Calculated properties

formula	system	functional	remark	dissociation energy at 0 K [eV]
gas-phase dissociation AsH(NEtMe)2⁻ → As(NEtMe)2⁻ + H	-	ωB97M-V//ωB97X-D3(BJ)	not checked against measurements; the ion is at best metastable	1.43
the gas-phase dissociation TiCl4(thf)⁻ → TiCl3(thf)⁻ + Cl	thf: tetrahydrofuran	ωB97M-V//ωB97X-D3(BJ)	not checked against measurements; far from the other functionals	4.26
the gas-phase dissociation FeCp(SiH3)(CO)2⁺ → Fe(SiH3)(CO)2⁺ (rearranged) + Cp	-	ωB97M-V//ωB97X-D3(BJ)	not checked against measurements; the double hybrid and the other functionals disagree; spin-contaminated	3.83
the gas-phase dissociation MoCl5(NiPr2)⁺ (rearranged) → MoCl4(NiPr2)⁺ + Cl	-	ωB97M-V//ωB97X-D3(BJ)	not checked against measurements; the ion is at best metastable	0.92
gas-phase dissociation LaH(tBu)2⁻ (rearranged) → LaH(tBu)⁻ + tBu	-	ωB97M-V//ωB97X-D3(BJ)	not checked against measurements	2.24
gas-phase dissociation SbH(iPr)2⁻ → SbH(iPr)⁻ + iPr	-	ωB97M-V//ωB97X-D3(BJ)	not checked against measurements; the ion is at best metastable	0.30
the gas-phase dissociation Hf(NH2)3(NMe2)⁺ → Hf(NH2)3 + NMe2⁺ (rearranged)	-	ωB97M-V//ωB97X-D3(BJ)	not checked against measurements	2.62
gas-phase dissociation Ti(OMe)4(AsH3)⁺ (in loosely held pieces) → Ti(OMe)4 + AsH3⁺	-	ωB97M-V//ωB97X-D3(BJ)	not checked against measurements	2.66
the gas-phase dissociation AsMe2(OiPr)⁺ → AsMe(OiPr) + CH3⁺	-	ωB97M-V//ωB97X-D3(BJ)	not checked against measurements	4.42
gas-phase cleavage of Fe(CO)4(PF3)⁺ into Fe(CO)4 and PF3 with charge retention on PF3	-	ωB97M-V//ωB97X-D3(BJ)	not checked against measurements; the double hybrid and the other functionals disagree; a ground state's spin is unsure	5.42
gas-phase dissociation Nb(iPr)Cl4⁺ → NbCl4 + iPr⁺	-	ωB97M-V//ωB97X-D3(BJ)	not checked against measurements	0.13
the gas-phase dissociation HfCl3(hmds)⁺ → HfCl2(hmds) + Cl⁺	hmds: bis(trimethylsilyl)amido	ωB97M-V//ωB97X-D3(BJ)	not checked against measurements	9.47
gas-phase reaction MgCl(NiPr2)⁻ → Mg(NiPr2)⁻ + Cl	-	ωB97M-V//ωB97X-D3(BJ)	not checked against measurements	4.38
the gas-phase dissociation ScCl3(py)⁻ → ScCl2(py) + Cl⁻	py: pyridine	ωB97M-V//ωB97X-D3(BJ)	not checked against measurements	3.07
the gas-phase dissociation MoCl5(hmds)⁻ → MoCl5⁻ + hmds	hmds: bis(trimethylsilyl)amido	ωB97M-V//ωB97X-D3(BJ)	not checked against measurements; far from the other functionals; the double hybrid and the other functionals disagree	1.39
the gas-phase dissociation FeCpMe(CO)2⁺ → FeCp(CO)2⁺ + CH3	-	ωB97M-V//ωB97X-D3(BJ)	not checked against measurements	1.41